Computed values

Within r2SCAN + SOC, conduction electrons in triclinic Mg(AsF$_6$)$_2$ (magnesium hexafluoroarsenate) in P$\bar{1}$, triclinic is found to have a Seebeck coefficient α for a doping density of 1e+18/cm³ at 300 K of -484 μV/K, a Seebeck coefficient α for a doping density of 1e+19/cm³ at 300 K of -288 μV/K, a Seebeck coefficient α for a doping density of 1e+20/cm³ at 300 K of -117 μV/K and a Seebeck coefficient α for a doping density of 1e+21/cm³ at 300 K of -27 μV/K.
Within r2SCAN + SOC, conduction electrons in tetragonal Ba$_2$Ca$_2$BiAsO in I4mm, tetragonal (remark: The undoped crystal's own electrons and holes change the coefficient by 10 μV/K or more up to 10¹⁹ per cm³ at 600 K and up to 10¹⁹ at 900 K, and the second set's often at heavier doping and lower temperature too. Those values hang on the gap, and on giving electrons and holes the same relaxation time. r2SCAN usually makes a gap too narrow. HSE06 gives these bands a gap of 0.39 eV) is found to have a Seebeck coefficient α for a doping density of 1e+18/cm³ at 300 K of -309 μV/K, a Seebeck coefficient α for a doping density of 1e+19/cm³ at 300 K of -139 μV/K and a Seebeck coefficient α for a doping density of 1e+20/cm³ at 300 K of -47 μV/K.
Within HSE06 + SOC, conduction electrons in orthorhombic Ag$_2$GeSe$_2$S in Cmc2$_1$, orthorhombic is found to have a Seebeck coefficient α for a doping density of 1e+18/cm³ at 300 K of -256 μV/K, a Seebeck coefficient α for a doping density of 1e+19/cm³ at 300 K of -97 μV/K and a Seebeck coefficient α for a doping density of 1e+20/cm³ at 300 K of -26 μV/K.
Holes in the valence band of monoclinic C$_{12}$H$_{24}$CaCl$_2$N$_6$O$_7$ in C2, monoclinic was studied in HSE06 + SOC, where its Seebeck coefficient α for a doping density of 1e+18/cm³ at 300 K equals 725 μV/K, its Seebeck coefficient α for a doping density of 1e+19/cm³ at 300 K equals 526 μV/K, its Seebeck coefficient α for a doping density of 1e+20/cm³ at 300 K equals 326 μV/K and its Seebeck coefficient α for a doping density of 1e+21/cm³ at 300 K equals 115 μV/K.
Holes in BaGeB2S6 in P1 was studied in r2SCAN + SOC, where its Seebeck coefficient α for a doping density of 1e+18/cm³ at 300 K equals 720 μV/K, its Seebeck coefficient α for a doping density of 1e+19/cm³ at 300 K equals 522 μV/K, its Seebeck coefficient α for a doping density of 1e+20/cm³ at 300 K equals 325 μV/K and its Seebeck coefficient α for a doping density of 1e+21/cm³ at 300 K equals 134 μV/K.
Conduction electrons in monoclinic In$_2$GeS$_4$ in C2/m, monoclinic was studied in r2SCAN + SOC (remark: The undoped crystal's own electrons and holes change the coefficient by 10 μV/K or more up to 10¹⁹ per cm³ at 900 K, and the second set's often at heavier doping and lower temperature too. Those values hang on the gap, and on giving electrons and holes the same relaxation time. r2SCAN usually makes a gap too narrow. HSE06 gives these bands a gap of 1.15 eV), where its Seebeck coefficient α for a doping density of 1e+18/cm³ at 300 K equals -435 μV/K, its Seebeck coefficient α for a doping density of 1e+19/cm³ at 300 K equals -247 μV/K, its Seebeck coefficient α for a doping density of 1e+20/cm³ at 300 K equals -113 μV/K and its Seebeck coefficient α for a doping density of 1e+21/cm³ at 300 K equals -31 μV/K.
Within HSE06 + SOC, holes in the valence band of alpha′-gallium(III) sulfide in Cc, monoclinic is found to have a Seebeck coefficient α for a doping density of 1e+18/cm³ at 300 K of 599 μV/K, a Seebeck coefficient α for a doping density of 1e+19/cm³ at 300 K of 402 μV/K, a Seebeck coefficient α for a doping density of 1e+20/cm³ at 300 K of 212 μV/K and a Seebeck coefficient α for a doping density of 1e+21/cm³ at 300 K of 71 μV/K.
Valence-band holes in cubic TmRh3C in No. 221 was studied in hybrid DFT (HSE06), where its Seebeck coefficient α for a doping density of 1e+18/cm³ at 300 K equals -6 μV/K, its Seebeck coefficient α for a doping density of 1e+19/cm³ at 300 K equals -6 μV/K, its Seebeck coefficient α for a doping density of 1e+20/cm³ at 300 K equals -5 μV/K and its Seebeck coefficient α for a doping density of 1e+21/cm³ at 300 K equals 38 μV/K.
Within HSE06 + SOC, holes in the valence band of monoclinic Ba$_2$LaNbO$_6$ in C2/m, monoclinic is found to have a Seebeck coefficient α for a doping density of 1e+18/cm³ at 300 K of 756 μV/K, a Seebeck coefficient α for a doping density of 1e+19/cm³ at 300 K of 558 μV/K, a Seebeck coefficient α for a doping density of 1e+20/cm³ at 300 K of 360 μV/K and a Seebeck coefficient α for a doping density of 1e+21/cm³ at 300 K of 166 μV/K.
Conduction electrons in triclinic MgGe$_2$O$_5$ in P$\bar{1}$, triclinic was studied in r2SCAN + SOC, where its Seebeck coefficient α for a doping density of 1e+18/cm³ at 300 K equals -355 μV/K, its Seebeck coefficient α for a doping density of 1e+19/cm³ at 300 K equals -170 μV/K and its Seebeck coefficient α for a doping density of 1e+20/cm³ at 300 K equals -48 μV/K.
Within r2SCAN + SOC, holes in the valence band of tetragonal In$_2$TeSe$_4$ in I4/m, tetragonal is found to have a Seebeck coefficient α for a doping density of 1e+18/cm³ at 300 K of 744 μV/K, a Seebeck coefficient α for a doping density of 1e+19/cm³ at 300 K of 546 μV/K, a Seebeck coefficient α for a doping density of 1e+20/cm³ at 300 K of 348 μV/K and a Seebeck coefficient α for a doping density of 1e+21/cm³ at 300 K of 153 μV/K.
Within HSE06 + SOC, electrons in YCuMgTe3 in P21/m is found to have a Seebeck coefficient α for a doping density of 1e+18/cm³ at 300 K of -399 μV/K, a Seebeck coefficient α for a doping density of 1e+19/cm³ at 300 K of -208 μV/K, a Seebeck coefficient α for a doping density of 1e+20/cm³ at 300 K of -64 μV/K and a Seebeck coefficient α for a doping density of 1e+21/cm³ at 300 K of -28 μV/K.
Holes in the valence band of cubic silver niobate was studied in HSE06 + SOC, where its Seebeck coefficient α for a doping density of 1e+18/cm³ at 300 K equals 656 μV/K, its Seebeck coefficient α for a doping density of 1e+19/cm³ at 300 K equals 458 μV/K, its Seebeck coefficient α for a doping density of 1e+20/cm³ at 300 K equals 265 μV/K and its Seebeck coefficient α for a doping density of 1e+21/cm³ at 300 K equals 109 μV/K.
Holes in the valence band of tetragonal Y$_2$Ti$_2$O$_5$S$_2$ (YTOS) in I4/mmm, tetragonal was studied in HSE06 + SOC, where its Seebeck coefficient α for a doping density of 1e+18/cm³ at 300 K equals 502 μV/K, its Seebeck coefficient α for a doping density of 1e+19/cm³ at 300 K equals 306 μV/K, its Seebeck coefficient α for a doping density of 1e+20/cm³ at 300 K equals 130 μV/K and its Seebeck coefficient α for a doping density of 1e+21/cm³ at 300 K equals 40 μV/K.
Within r2SCAN + SOC, conduction electrons in CaFe2O4-type magnesium aluminate is found to have a Seebeck coefficient α for a doping density of 1e+18/cm³ at 300 K of -373 μV/K, a Seebeck coefficient α for a doping density of 1e+19/cm³ at 300 K of -186 μV/K and a Seebeck coefficient α for a doping density of 1e+20/cm³ at 300 K of -54 μV/K.
Conduction electrons in monoclinic Sr$_2$AgSbO$_6$ in P2$_1$/c, monoclinic was studied in HSE06 + SOC, where its Seebeck coefficient α for a doping density of 1e+18/cm³ at 300 K equals -763 μV/K, its Seebeck coefficient α for a doping density of 1e+19/cm³ at 300 K equals -564 μV/K, its Seebeck coefficient α for a doping density of 1e+20/cm³ at 300 K equals -366 μV/K and its Seebeck coefficient α for a doping density of 1e+21/cm³ at 300 K equals -164 μV/K.
Conduction electrons in tetragonal Sr$_3$Zr$_2$O$_7$ in I4/mmm, tetragonal was studied in r2SCAN + SOC, where its Seebeck coefficient α for a doping density of 1e+18/cm³ at 300 K equals -484 μV/K, its Seebeck coefficient α for a doping density of 1e+19/cm³ at 300 K equals -287 μV/K, its Seebeck coefficient α for a doping density of 1e+20/cm³ at 300 K equals -100 μV/K and its Seebeck coefficient α for a doping density of 1e+21/cm³ at 300 K equals -21 μV/K.
Holes in Sr3W2O9 in C2/c was studied in HSE06 + SOC, where its Seebeck coefficient α for a doping density of 1e+18/cm³ at 300 K equals 721 μV/K, its Seebeck coefficient α for a doping density of 1e+19/cm³ at 300 K equals 523 μV/K, its Seebeck coefficient α for a doping density of 1e+20/cm³ at 300 K equals 324 μV/K and its Seebeck coefficient α for a doping density of 1e+21/cm³ at 300 K equals 128 μV/K.
Holes in the valence band of tetragonal ordered Sr$_{0.8}$Ca$_{0.2}$O in I4/m, tetragonal was studied in r2SCAN + SOC, where its Seebeck coefficient α for a doping density of 1e+18/cm³ at 300 K equals 702 μV/K, its Seebeck coefficient α for a doping density of 1e+19/cm³ at 300 K equals 505 μV/K, its Seebeck coefficient α for a doping density of 1e+20/cm³ at 300 K equals 316 μV/K and its Seebeck coefficient α for a doping density of 1e+21/cm³ at 300 K equals 166 μV/K.
Holes in the valence band of tetragonal AgBiF$_4$ in P4/mmm, tetragonal was studied in HSE06 + SOC (remark: The holes are so heavy that they may hop rather than move in bands, which the calculation assumes), where its Seebeck coefficient α for a doping density of 1e+18/cm³ at 300 K equals 804 μV/K, its Seebeck coefficient α for a doping density of 1e+19/cm³ at 300 K equals 606 μV/K, its Seebeck coefficient α for a doping density of 1e+20/cm³ at 300 K equals 410 μV/K and its Seebeck coefficient α for a doping density of 1e+21/cm³ at 300 K equals 224 μV/K.
Within r2SCAN + SOC, electrons in Cd2TeSe in R3m (remark: The undoped crystal's own electrons and holes change the coefficient by 10 μV/K or more up to 10¹⁸ per cm³ at 900 K, and the second set's often at heavier doping and lower temperature too. Those values hang on the gap, and on giving electrons and holes the same relaxation time. r2SCAN usually makes a gap too narrow. HSE06 gives these bands a gap of 0.77 eV) is found to have a Seebeck coefficient α for a doping density of 1e+18/cm³ at 300 K of -194 μV/K and a Seebeck coefficient α for a doping density of 1e+19/cm³ at 300 K of -66 μV/K.
Within HSE06 + SOC, holes in the valence band of orthorhombic LaTaO$_4$ (lanthanum tantalate) in Cmc2$_1$, orthorhombic is found to have a Seebeck coefficient α for a doping density of 1e+18/cm³ at 300 K of 738 μV/K, a Seebeck coefficient α for a doping density of 1e+19/cm³ at 300 K of 540 μV/K, a Seebeck coefficient α for a doping density of 1e+20/cm³ at 300 K of 342 μV/K and a Seebeck coefficient α for a doping density of 1e+21/cm³ at 300 K of 149 μV/K.
Within r2SCAN + SOC, holes in the valence band of monoclinic Sr$_6$Y$_2$Al$_4$O$_{15}$ in C2, monoclinic (remark: The holes are so heavy that they may hop rather than move in bands, which the calculation assumes) is found to have a Seebeck coefficient α for a doping density of 1e+18/cm³ at 300 K of 691 μV/K, a Seebeck coefficient α for a doping density of 1e+19/cm³ at 300 K of 493 μV/K, a Seebeck coefficient α for a doping density of 1e+20/cm³ at 300 K of 301 μV/K and a Seebeck coefficient α for a doping density of 1e+21/cm³ at 300 K of 138 μV/K.
Within HSE06 + SOC, conduction electrons in low-pressure magnesium boron nitride is found to have a Seebeck coefficient α for a doping density of 1e+18/cm³ at 300 K of -363 μV/K, a Seebeck coefficient α for a doping density of 1e+19/cm³ at 300 K of -177 μV/K and a Seebeck coefficient α for a doping density of 1e+20/cm³ at 300 K of -50 μV/K.
Within r2SCAN + SOC, holes in the valence band of monoclinic Sm$_2$(CN$_2$)$_3$ in C2/m, monoclinic is found to have a Seebeck coefficient α for a doping density of 1e+18/cm³ at 300 K of 643 μV/K, a Seebeck coefficient α for a doping density of 1e+19/cm³ at 300 K of 445 μV/K, a Seebeck coefficient α for a doping density of 1e+20/cm³ at 300 K of 250 μV/K and a Seebeck coefficient α for a doping density of 1e+21/cm³ at 300 K of 90 μV/K.
Within HSE06 + SOC, holes in La3BO3N2 in Pnma is found to have a Seebeck coefficient α for a doping density of 1e+18/cm³ at 300 K of 549 μV/K, a Seebeck coefficient α for a doping density of 1e+19/cm³ at 300 K of 352 μV/K, a Seebeck coefficient α for a doping density of 1e+20/cm³ at 300 K of 171 μV/K and a Seebeck coefficient α for a doping density of 1e+21/cm³ at 300 K of 51 μV/K.
Conduction electrons in triclinic C$_{18}$H$_{24}$CdN$_{10}$O$_6$ in P$\bar{1}$, triclinic was studied in HSE06 + SOC (remark: The electrons are so heavy that they may hop rather than move in bands, which the calculation assumes), where its Seebeck coefficient α for a doping density of 1e+18/cm³ at 300 K equals -741 μV/K, its Seebeck coefficient α for a doping density of 1e+19/cm³ at 300 K equals -543 μV/K, its Seebeck coefficient α for a doping density of 1e+20/cm³ at 300 K equals -344 μV/K and its Seebeck coefficient α for a doping density of 1e+21/cm³ at 300 K equals -144 μV/K.
Within r2SCAN + SOC, electrons in RbLiSO4 in P21/c is found to have a Seebeck coefficient α for a doping density of 1e+18/cm³ at 300 K of -422 μV/K, a Seebeck coefficient α for a doping density of 1e+19/cm³ at 300 K of -230 μV/K and a Seebeck coefficient α for a doping density of 1e+20/cm³ at 300 K of -77 μV/K.
Electrons in Ba2TeSe in R-3m was studied in HSE06 + SOC, where its Seebeck coefficient α for a doping density of 1e+18/cm³ at 300 K equals -489 μV/K, its Seebeck coefficient α for a doping density of 1e+19/cm³ at 300 K equals -294 μV/K, its Seebeck coefficient α for a doping density of 1e+20/cm³ at 300 K equals -121 μV/K and its Seebeck coefficient α for a doping density of 1e+21/cm³ at 300 K equals -30 μV/K.
Holes in the valence band of orthorhombic Au$_3$NbTe$_2$Se$_2$ in Cmm2, orthorhombic was studied in r2SCAN + SOC (remark: The undoped crystal's own electrons and holes change the coefficient by 10 μV/K or more up to 10¹⁸ per cm³ at 900 K, and the second set's often at heavier doping and lower temperature too. Those values hang on the gap, and on giving electrons and holes the same relaxation time. r2SCAN usually makes a gap too narrow. HSE06 gives these bands a gap of 1.46 eV), where its Seebeck coefficient α for a doping density of 1e+18/cm³ at 300 K equals 359 μV/K, its Seebeck coefficient α for a doping density of 1e+19/cm³ at 300 K equals 177 μV/K, its Seebeck coefficient α for a doping density of 1e+20/cm³ at 300 K equals 81 μV/K and its Seebeck coefficient α for a doping density of 1e+21/cm³ at 300 K equals 47 μV/K.
Electrons in SmTe2 in P4/nmm was studied in r2SCAN + SOC (remark: The undoped crystal's own electrons and holes change the coefficient by 10 μV/K or more up to 10²⁰ per cm³ at 300 K, up to 10²¹ at 600 K and up to 10²¹ at 900 K, and the second set's often at heavier doping and lower temperature too. Those values, of which some even have their sign reversed, hang on the overlap, and on giving electrons and holes the same relaxation time. r2SCAN can close a real gap), where its Seebeck coefficient α for a doping density of 1e+18/cm³ at 300 K equals 1 μV/K, its Seebeck coefficient α for a doping density of 1e+19/cm³ at 300 K equals 1 μV/K, its Seebeck coefficient α for a doping density of 1e+20/cm³ at 300 K equals 1 μV/K and its Seebeck coefficient α for a doping density of 1e+21/cm³ at 300 K equals 0 μV/K.
Within HSE06 + SOC, holes in the valence band of cubic PbS (lead sulfide) in Pm$\bar{3}$m, cubic is found to have a Seebeck coefficient α for a doping density of 1e+18/cm³ at 300 K of 40 μV/K, a Seebeck coefficient α for a doping density of 1e+19/cm³ at 300 K of 40 μV/K, a Seebeck coefficient α for a doping density of 1e+20/cm³ at 300 K of 41 μV/K and a Seebeck coefficient α for a doping density of 1e+21/cm³ at 300 K of 43 μV/K.